Computed values

Al5N3As2 in #8
functional: r²SCAN
density: 3.781 g/cm³
mean distance to the nearest neighbour: 2.013 Å
lattice constant a: 11.28 Å
lattice constant b: 3.448 Å
lattice constant c: 8.554 Å
β of the conventional cell: 120.4 °

C7H3F2As in #11, at a pressure of 4 GPa
functional: r2SCAN+D3(BJ)
mean electron effective mass: 1.80 electron masses

Cd2HgS3 in #139
functional: r²SCAN
density of states within about 0.2 eV of the Fermi level: 0.158 states/eV per atom

Ta4RhNi in #97
functional: HSE06
remark: without LO-TO splitting
highest zone-center phonon frequency: 345 cm⁻¹

RbScS2 in #194
functional: r2SCAN+D3(BJ)+SOC
formation energy: -2.1 eV per atom

NaAlSiSe4 in I-4, on the lattice of AgAlSiSe4
functional: r²SCAN
calculated band gap: 3.0 eV

Ti3NbCN2 in #44
functional: LDA
density of states within about 0.2 eV of the Fermi level: 0.578 states/eV per atom

SrMgO4 in #5
functional: MACE-MPA-0 (machine-learned potential)
shear modulus (Hill average): 36.08 GPa
Young's modulus (Hill average): 95.72 GPa
Poisson's ratio (Hill average): 0.326
longitudinal speed of sound in a polycrystal: 6.039 km/s
transverse speed of sound in a polycrystal: 3.067 km/s
elastic Debye temperature: 438.7 K

iron (Fe) in #225
functional: GW (G0W0 from PBE)
remark: doubtful: the k-mesh, or the interpolation on it, may be too coarse
density of states within about 0.2 eV of the Fermi level: 1.670 states/eV per atom

ZnSnSeTe in #38
functional: HSE06
density of states within about 0.2 eV of the Fermi level: 0.300 states/eV per atom
mean Fermi velocity: 8.252 10⁵ m/s

V2Sn in #139, biaxial ε∥ = +3%, (001) plane
functional: mBEEF
volume: 16 Å³ per atom

Co5In2Ni in R3m, +2% biaxial strain in the (10-10) plane
functional: PBEsol
density of states within about 0.2 eV of the Fermi level: 1.087 states/eV per atom
spin polarisation near the Fermi level: -63.77 %
largest spin moment on one atom: 1.862 μB
energy relative to the unstrained cell: 6.607 meV/atom
mean in-plane stress, positive in tension: 3.832 GPa